LaLuBr2F4 [R3m] by PBEsol ΔSCF => depth of Ce³⁺'s 5d level below the conduction band 0.63 eV
beta-strontium dibromide by PBEsol, at the excited state's structure => depth of Ce³⁺'s 5d level below the conduction band 1.77 eV